{"compound": "freestanding (001)-oriented nonpolar Pbcn ZrO₂ thin film with a thickness of 6 cation layers", "system": "hkl in the 5.0 × 5.6 × 5.2 Å cell setting, 1 H₂O/28 Å² adsorbed on each face", "method": "PBEsol on r²SCAN+rVV10 geometries", "remark": "the same calculation in r2SCAN+rVV10 missed its lab check; the Pbcn crystal isn't quite a minimum; it may have no barrier to the lower form; rough, as the bare film leaves this phase; only metastable", "adsorption energy per H₂O relative to the bare film (negative if favorable) [eV]": -1.141}
{"compound": "Pca2_1 HfO₂ (001) slab in vacuum (6 cation layers)", "system": "1 HF added per 26 Å² cell on each of the two surfaces, polar c axis, (+) and (−) faces those of the as-cut slab", "method": "HSE06 on r²SCAN+rVV10 geometries", "remark": "not checked against measurements; the film left that phase as it relaxed, and what it became depends on the search; rough, as the bare film leaves this phase", "adsorption energy per HF relative to the bare film (negative if favorable) [eV]": -1.933}
{"compound": "Pca2_1 Hf₀.₅Zr₀.₅O₂ (001) slab in vacuum (2 cation layers)", "system": "adsorbed OH⁻/H⁺ pairs at 1 per 26 Å² (anion on the positive face, cation on the negative), alternately stacked Hf and Zr planes, polar direction parallel to c", "method": "PBEsol on r²SCAN+rVV10 geometries", "remark": "not checked against measurements; it may have no barrier to the lower form; rough, as the bare film leaves this phase; only metastable", "ΔE_rxn per pair of charges added to the faces (clean-slab reference, H₂O consumed, exothermic if negative) [eV]": -0.791}